Simulation summary

Task: estimate the r²SCAN result for scheelite-type AgTcO4 (space group I41/a).
Answer: mean Bader basin volume (Ag) 17.2 Å³, mean Bader basin volume (Tc) 9.9 Å³ and mean Bader basin volume (O) 13.5 Å³

Q: What does r²SCAN give for Cu3Zr3O (space group Fd-3m)?
A: The mean Bader basin volume (Zr) is 15.3 Å³, the mean Bader basin volume (Cu) is 15.8 Å³ and the mean Bader basin volume (O) is 10.1 Å³.

Task: estimate the r²SCAN+rVV10 result for La4N3 (space group R-3m).
Answer: mean Bader basin volume (La) 25.3 Å³ and mean Bader basin volume (N) 16.2 Å³

Q: What does r²SCAN give for Ga3RhLa3 (space group C2/m)?
A: The mean Bader basin volume (La) is 25.2 Å³, the mean Bader basin volume (Rh) is 24.4 Å³ and the mean Bader basin volume (Ga) is 25.2 Å³.

Q: What does r²SCAN give for Sn2Ni2TiSc (space group R3m)?
A: The mean Bader basin volume (Sc) is 11.4 Å³, the mean Bader basin volume (Ti) is 11.4 Å³, the mean Bader basin volume (Ni) is 17.9 Å³ and the mean Bader basin volume (Sn) is 25.3 Å³.

Task: estimate the r²SCAN+rVV10 result for BiSnY2 (space group Cmcm).
Answer: mean Bader basin volume (Y) 17.7 Å³, mean Bader basin volume (Sn) 37.5 Å³ and mean Bader basin volume (Bi) 44.0 Å³

Task: estimate the r²SCAN result for GaRh5Ti6 (space group Immm).
Answer: mean Bader basin volume (Ti) 10.0 Å³, mean Bader basin volume (Rh) 20.2 Å³ and mean Bader basin volume (Ga) 17.1 Å³

Task: estimate the r²SCAN result for Li2ZnSiO4 (space group Pmn21).
Answer: mean Bader basin volume (Li) 2.9 Å³, mean Bader basin volume (Zn) 10.5 Å³, mean Bader basin volume (Si) 2.8 Å³ and mean Bader basin volume (O) 15.3 Å³

Q: What does r²SCAN give for Ru4O3F9 (space group P1)?
A: The mean Bader basin volume (Ru) is 11.2 Å³, the mean Bader basin volume (O) is 12.6 Å³ and the mean Bader basin volume (F) is 12.3 Å³.

Task: estimate the r²SCAN result for D03 Ni3Sb.
Answer: mean Bader basin volume (Ni) 11.3 Å³ and mean Bader basin volume (Sb) 16.6 Å³

Task: estimate the r²SCAN result for In12Ga3Sn (space group Pmmm).
Answer: mean Bader basin volume (In) 25.1 Å³, mean Bader basin volume (Ga) 22.7 Å³ and mean Bader basin volume (Sn) 28.7 Å³

Q: What does r²SCAN give for Sn2IrTi8 (space group Immm)?
A: The mean Bader basin volume (Ti) is 13.4 Å³, the mean Bader basin volume (Ir) is 29.8 Å³ and the mean Bader basin volume (Sn) is 29.7 Å³.

Q: What does r²SCAN+U give for Li3CrO4 (space group Pc)?
A: The mean Bader basin volume (Li) is 3.0 Å³, the mean Bader basin volume (Cr) is 7.5 Å³ and the mean Bader basin volume (O) is 16.6 Å³.

Task: estimate the r²SCAN+U+rVV10 result for CuTl2RbCl5 (space group I422).
Answer: mean Bader basin volume (Rb) 27.6 Å³, mean Bader basin volume (Tl) 28.3 Å³, mean Bader basin volume (Cu) 13.0 Å³ and mean Bader basin volume (Cl) 30.1 Å³

Q: What does r²SCAN+rVV10 give for C8H10O3 (space group P-1)?
A: The mean Bader basin volume (C) is 9.1 Å³, the mean Bader basin volume (H) is 5.9 Å³ and the mean Bader basin volume (O) is 15.9 Å³.

Q: What does r²SCAN give for Ir6RuMg (space group P4/mmm)?
A: The mean Bader basin volume (Mg) is 4.6 Å³, the mean Bader basin volume (Ru) is 12.2 Å³ and the mean Bader basin volume (Ir) is 16.2 Å³.